First-principles data

An isolated sheet of Hf3S5Se (strained +1.5% along both in-plane axes) was studied in r²SCAN, where its calculated E_g^dir equals 2.151 eV.